When Zn₅Ni₄Ir (space group P4/mmm) is calculated with PBEsol+DMFT, the largest paramagnetic-state d-shell local moment at long times is 0.056 μB, the max. instantaneous d moment is 0.905 μB and the quasiparticle mass enhancement is 1.208.
When Sn₂GeSi₅ (space group Cmm2) is calculated with GGA-PBEsol, the volume per atom is 23.6 Å^3/atom.
When Zr₄AsP (space group Imma) is calculated with DFT-LDA (remark: doubtful: it includes the strain energy of another functional's geometry), the heat of formation is -1.02 eV atom⁻¹.
When LiScPb2O6 (space group R3) is calculated with BLYP, the average high-frequency dielectric constant is 5.860 and the isotropically averaged refractive index n(λ → ∞) is 2.421.